{"compound": "rhombohedral ordered Ga0.8Al0.2As0.6Sb0.4", "space_group": "R3m", "system": "(11-20) face, film thickness 8.3 Å", "method": "PET-OMat-S (machine-learned potential)", "surface formation energy [J m⁻²]": 0.46}
{"compound": "orthorhombic RuNi5Al6", "space_group": "Cmmm", "system": "(010) face, film thickness 6.1 Å", "method": "PET-OMat-S (machine-learned potential)", "surface formation energy [J m⁻²]": 1.59}
{"compound": "melilite-type Be2Y2SiO7", "system": "(100) face, film thickness 3.6 Å", "method": "HISS", "remark": "doubtful: it includes the strain energy of another functional's geometry", "surface formation energy [J m⁻²]": 1.43}
{"compound": "CdHgTe2", "space_group": "P3m1", "system": "(11-20) surface, 4.6 Å film", "method": "PET-OMat-S (machine-learned potential)", "surface formation energy [J m⁻²]": 0.10}
{"compound": "rhombohedral Ag5Cu2", "space_group": "R-3m", "system": "(11-20) face, film thickness 5.6 Å", "method": "PET-OMat-S (machine-learned potential)", "surface formation energy [J m⁻²]": 0.93}
{"compound": "monoclinic ordered Cd0.5Zn0.5S0.5Se0.5", "space_group": "Pm", "system": "(010) face, film thickness 10.1 Å", "method": "r²SCAN", "surface formation energy [J m⁻²]": 0.35}
{"compound": "trigonal CoPd4Ni3", "space_group": "P3m1", "system": "(11-20) face, film thickness 5.3 Å", "method": "EAM (force field)", "surface formation energy [J m⁻²]": 1.78}
{"compound": "Pt2Te", "space_group": "P63/mmc", "system": "(11-20) surface, 7.8 Å film", "method": "r²SCAN+SOC", "remark": "doubtful: it includes the strain energy of another functional's geometry", "surface formation energy [J m⁻²]": 1.09}
{"compound": "hexagonal CaPtAs", "space_group": "P-6m2", "system": "(11-20) face, film thickness 6.3 Å", "method": "LDA", "remark": "doubtful: it includes the strain energy of another functional's geometry", "surface formation energy [J m⁻²]": 1.22}
{"compound": "tetragonal Hf2Ge", "space_group": "I4/mcm", "system": "(100) face, film thickness 9.8 Å", "method": "HSE06", "remark": "doubtful: it includes the strain energy of another functional's geometry", "surface formation energy [J m⁻²]": 2.62}
{"compound": "CoCu2", "space_group": "P2/m", "system": "(110) surface, 8.5 Å film", "method": "HSE06", "remark": "doubtful: it includes the strain energy of another functional's geometry", "surface formation energy [J m⁻²]": 1.47}
{"compound": "rhombohedral Ba2IrNiZn6", "space_group": "R-3m", "system": "(11-20) face, film thickness 6.6 Å", "method": "PET-OMat-S (machine-learned potential)", "surface formation energy [J m⁻²]": 0.77}
{"compound": "tetragonal Nb2Au", "space_group": "P4/nmm", "system": "(100) face, film thickness 6.7 Å", "method": "r²SCAN", "surface formation energy [J m⁻²]": 2.28}
{"compound": "tetragonal NaLiTe", "space_group": "P4/nmm", "system": "(100) face, film thickness 11.2 Å", "method": "HSE06", "surface formation energy [J m⁻²]": 0.40}
{"compound": "tetragonal SrAl2Te4", "space_group": "I422", "system": "(100) face, film thickness 16.4 Å", "method": "HSE06", "surface formation energy [J m⁻²]": 0.15}
{"compound": "orthorhombic YScInN3", "space_group": "Pmmn", "system": "(010) face, film thickness 9.4 Å", "method": "HSE06", "surface formation energy [J m⁻²]": 0.95}
{"compound": "LaCu2P2", "space_group": "P-3m1", "system": "(10-11) surface, 12.1 Å film", "method": "r²SCAN", "surface formation energy [J m⁻²]": 0.61}
{"compound": "tetragonal Au3Cu2", "space_group": "I4/mmm", "system": "(110) face, film thickness 6.0 Å", "method": "BEEF-vdW", "remark": "doubtful: it includes the strain energy of another functional's geometry", "surface formation energy [J m⁻²]": 0.99, "lab value": "Cu0.4Au0.6 (alloy): mean surface energy = 0.91 J/m² (1123 K)"}
{"compound": "tetragonal CaCuBi", "space_group": "P4/nmm", "system": "(100) face, film thickness 11.3 Å", "method": "LDA", "surface formation energy [J m⁻²]": 0.93}
{"compound": "AgBO2", "space_group": "I-42d", "system": "(110) surface, 8.2 Å film", "method": "r²SCAN", "surface formation energy [J m⁻²]": 0.39}
{"compound": "trigonal PtAg", "space_group": "P-3m1", "system": "(0001) face, film thickness 9.5 Å", "method": "LDA", "remark": "doubtful: it includes the strain energy of another functional's geometry", "surface formation energy [J m⁻²]": 1.44}
{"compound": "tetragonal ordered PbS0.2Se0.4Te0.4", "space_group": "I4mm", "system": "(010) face, film thickness 9.3 Å", "method": "HSE06", "surface formation energy [J m⁻²]": 0.18}
{"compound": "rhombohedral MgHfAs2", "space_group": "R3m", "system": "(11-20) face, film thickness 9.5 Å", "method": "HSE06", "remark": "doubtful: it includes the strain energy of another functional's geometry", "surface formation energy [J m⁻²]": 1.01}
{"compound": "hexagonal MgRh2", "space_group": "P6_3/mmc", "system": "(10-10) face, film thickness 8.8 Å", "method": "r²SCAN+rVV10", "surface formation energy [J m⁻²]": 1.94}
{"compound": "tetragonal FrLiZnPo2", "space_group": "I-4m2", "system": "(100) face, film thickness 9.1 Å", "method": "PBEsol", "surface formation energy [J m⁻²]": 0.29}
{"compound": "tetragonal ordered Sr3In0.5Al0.5", "space_group": "I4/mmm", "system": "(100) face, film thickness 8.6 Å", "method": "r²SCAN", "surface formation energy [J m⁻²]": 0.46}
{"compound": "Ru3Ir2Ni", "space_group": "P3m1", "system": "(11-20) surface, 5.4 Å film", "method": "HSE06", "remark": "doubtful: it includes the strain energy of another functional's geometry", "surface formation energy [J m⁻²]": 3.41}
{"compound": "tetragonal Pt4GaSn", "space_group": "P4/mmm", "system": "(101) face, film thickness 13.7 Å", "method": "r²SCAN", "surface formation energy [J m⁻²]": 1.25}
{"compound": "rhombohedral HfInSe2", "space_group": "R3m", "system": "(11-20) face, film thickness 5.4 Å", "method": "r²SCAN", "remark": "doubtful: it includes the strain energy of another functional's geometry", "surface formation energy [J m⁻²]": 0.55}
{"compound": "tetragonal HfGeSe", "space_group": "P4/nmm", "system": "(100) face, film thickness 3.7 Å", "method": "r²SCAN+D3(BJ)-ATM", "remark": "doubtful: it includes the strain energy of another functional's geometry", "surface formation energy [J m⁻²]": 0.98}
{"compound": "Ir8Al", "space_group": "I4/mmm", "system": "(001) surface, 7.7 Å film", "method": "TM", "remark": "doubtful: it includes the strain energy of another functional's geometry", "surface formation energy [J m⁻²]": 3.31}
{"compound": "orthorhombic YMoN3", "space_group": "Ama2", "system": "(100) face, film thickness 7.4 Å", "method": "PET-OMAD-S (machine-learned potential)", "surface formation energy [J m⁻²]": 1.26}